Simulation summary

compound; space group; functional; heat of formation [eV per atom]
hexagonal NaCrTe2; P63/mmc; r2SCAN meta-GGA; -0.74